Calculated properties

| Compound | Symmetry | System | Theory | Remark | Enthalpy of formation [eV per atom] |
|---|---|---|---|---|---|
| Al3B3N5P | P3m1, No. 156 | - | PET-MAD-S 1.6 (machine-learned potential) | doubtful: it includes the strain energy of another functional's geometry | -0.4 |
| Ag2CoAl | Fm-3m, No. 225 | - | PBE | - | 0.2 |
| RhP4 | Immm, No. 71 | - | r2SCAN+rVV10 | doubtful: it includes the strain energy of another functional's geometry | 0.1 |
| MgScGaO4 | R3m, No. 160 | - | PBE | doubtful: it includes the strain energy of another functional's geometry | -2.6 |
| Ge6SiO8 | P63mc | - | r2SCAN | doubtful: it includes the strain energy of another functional's geometry | -1.6 |
| H12CuGeN2O6 | P-1, No. 2 | - | PBEsol+D3 | doubtful: it includes the strain energy of another functional's geometry | -0.9 |
| BiTaO4 (bismuth orthotantalate) | Cmmm, No. 65 | - | vdW-DF-cx | - | -2.2 |
| ordered Ge0.2Si0.8C | R3m, No. 160 | - | r2SCAN | doubtful: it includes the strain energy of another functional's geometry | -0.2 |
| BaSr2Sn3O9 | P-3m1, No. 164 | - | PBEsol | doubtful: it includes the strain energy of another functional's geometry | -2.3 |
| Nb3VCN3 | Pmm2, No. 25 | - | optB88-vdW | doubtful: it includes the strain energy of another functional's geometry | -1.0 |
| Mg6HgTe7 | R3m | - | LDA | - | -0.7 |
| Hf2SiN4 | Pm | - | PET-OMAD-S (machine-learned potential) | - | -1.3 |
| Ba2AlPSe6 | P4/mmm, No. 123 | - | PW91 | doubtful: it includes the strain energy of another functional's geometry | -0.9 |
| Nb2CSi | Pmmn, No. 59 | - | PBE | - | -0.4 |
| Ge3S2Se | I4/mmm, No. 139 | - | SevenNet-0 (machine-learned potential) | - | -0.2 |
| YScO3 (yttrium orthoscandate) | P3m1, No. 156 | - | SevenNet-l3i5 (machine-learned potential) | - | -3.4 |
| ordered Ta0.5Nb0.5Mo | P2/m, No. 10 | - | PET-OMAD-S (machine-learned potential) | - | -0.1 |
| FeTeO4 | Cmmm, No. 65 | - | LDA | not the ground state; doubtful: it includes the strain energy of another functional's geometry | -1.3 |
| ordered OsGe0.25Si0.75 | R3, No. 146 | - | LDA | - | -0.3 |
| ordered HgSe0.4Te0.6 | I-4m2, No. 119 | - | PET-OMAD-S (machine-learned potential) | - | -0.2 |
| Mo2RuCo | P3m1 | - | MACE-MPA-0 (machine-learned potential) | - | 0.2 |
| VNbO4 | P-421m | - | PW91 | doubtful: it includes the strain energy of another functional's geometry | -2.6 |
| MgGeAs2 | Pna21 | - | PBE | doubtful: it includes the strain energy of another functional's geometry | -0.3 |
| TeSe | C2 | C2 order with 100% unlike pairs | PET-MAD-S 1.6 (machine-learned potential) | - | 0.0 |
| Ga2AlAs2Sb | Cm | - | LDA | - | -0.3 |
| ordered Sn0.4Si0.6 | R3m, No. 160 | - | PET-OMat-S (machine-learned potential) | - | 0.2 |
| Ag4Sn | Ccce | - | MACE-MPA-0 (machine-learned potential) | - | 0.1 |
| PrAuCd | P6_3/mmc, No. 194 | - | PET-OMat-S (machine-learned potential) | - | -0.6 |
| HfTiSiGe | Pm | - | PBE | doubtful: it includes the strain energy of another functional's geometry | -0.7 |
| Hg2BiCl | R3m, No. 160 | - | LDA | doubtful: it relaxed to a cell whose proportions differ from the given one's by over 8% | -0.1 |
| Pb2TiSnO6 | Fm-3m | - | PBE | - | -1.8 |
| Li2LaCd | Fm-3m | - | MACE-MPA-0 (machine-learned potential) | - | -0.1 |